Computed values

DFT-PBEsol predicts that BaFe2PbO6 (P4/mmm) has a magnetization M of 0.73 Bohr magnetons per atom.

PW91 gives CoPdNi (P3m1) a magnetization M of 0.92 Bohr magnetons per atom.

AM05 gives strontium copper tungstate (Sr2CuWO6) (Fm-3m) (remark: doubtful: the run may have ended in a false, metastable or unconverged electronic or spin state) a magnetization M of 0.00 Bohr magnetons per atom.

DFT (LDA) predicts that MnFePtPd (P4mm) (remark: not the ground state) has a magnetization M of 1.79 Bohr magnetons per atom.